{"compound": "Ir1 Pd1", "space_group": "P4/mmm", "system": "(1 1 0) slab, 7.8 Å thick film", "method": "PBE", "density of states within about 0.2 eV of the Fermi energy [states/eV per atom]": 1.420}
{"compound": "Ag1 Se1", "space_group": "F-43m", "system": "(1 1 0) slab, 6.3 Å thick film", "method": "PBE", "density of states within about 0.2 eV of the Fermi energy [states/eV per atom]": 1.387}
{"compound": "Mo1 Ni1", "system": "slab cut parallel to the (001) plane, approximately 11 Å in thickness, {001}-oriented with respect to the parent tetragonal axes", "method": "PBEsol", "density of states within about 0.2 eV of the Fermi energy [states/eV per atom]": 1.594}
{"compound": "L10 NiFe", "space_group": "P4/mmm", "method": "LDA", "density of states within about 0.2 eV of the Fermi energy [states/eV per atom]": 0.750, "mean Fermi velocity ⟨v_F⟩ [10⁵ m/s]": 3.946, "spin polarization ratio near the Fermi energy [%]": -15.73, "max. atomic spin moment m_s [μ_B]": 2.399, "experimental value": "Fe0.5Ni0.5 (alloy, Fm-3m): ordered moment 2.6 μB (for Fe, neutron diffraction and magnetometry)"}
{"compound": "Ta1 W1", "space_group": "Cmmm", "method": "LDA", "density of states within about 0.2 eV of the Fermi energy [states/eV per atom]": 0.739, "mean Fermi velocity ⟨v_F⟩ [10⁵ m/s]": 6.415}
{"compound": "Ag1 Co1", "space_group": "R-3m", "system": "(10-10) slab, 4.6 Å thick film", "method": "PBEsol", "density of states within about 0.2 eV of the Fermi energy [states/eV per atom]": 1.411, "spin polarization ratio near the Fermi energy [%]": -80.04, "max. atomic spin moment m_s [μ_B]": 1.880}
{"compound": "ZrCoH3", "space_group": "Cmcm", "method": "r2SCAN+rVV10", "density of states within about 0.2 eV of the Fermi energy [states/eV per atom]": 0.306, "spin polarization ratio near the Fermi energy [%]": -51.11, "max. atomic spin moment m_s [μ_B]": 1.079}
{"compound": "α-Sn", "system": "(1 1 1) slab, 18.8 Å layer with hydrogen surface passivation", "method": "PBEsol", "remark": "doubtful", "density of states within about 0.2 eV of the Fermi energy [states/eV per atom]": 0.026}
{"compound": "Al5 Ni2 Pt1 Ru2", "space_group": "P4/mmm", "system": "(1 1 0) slab, 8.5 Å thick film", "method": "r2SCAN", "density of states within about 0.2 eV of the Fermi energy [states/eV per atom]": 0.436}
{"compound": "Pb3 Sn1", "space_group": "P6_3/mmc", "system": "(0001) slab, 8.5 Å thick film", "method": "PBE", "density of states within about 0.2 eV of the Fermi energy [states/eV per atom]": 0.909}
{"compound": "Ge2 Si2 Ti1 Zr1", "space_group": "C2", "system": "(1 0 0) slab, 6.6 Å thick film", "method": "PBE", "density of states within about 0.2 eV of the Fermi energy [states/eV per atom]": 0.579}
{"compound": "dhcp Au", "method": "PBEsol", "density of states within about 0.2 eV of the Fermi energy [states/eV per atom]": 0.294, "mean Fermi velocity ⟨v_F⟩ [10⁵ m/s]": 12.92}